Calculated properties

Formula, System, Theory, Remark, "d(Mo_mol···S_inh), shortest [Å]", Mo height of the precursor above the pristine layer's top heavy atom [Å], net charge of the adsorbed molecule by Bader charge analysis [e]
bare W(110), "MoCl5 adsorbed on a full inhibitor layer of thiophene (bound by thiophene → C4H4S*; 2.7 per nm²), 1.48 nm² cell", r2SCAN+rVV10, "the adsorbed precursor is ionized, so this holds only at about one per cell", 3.48, 2.8, -0.85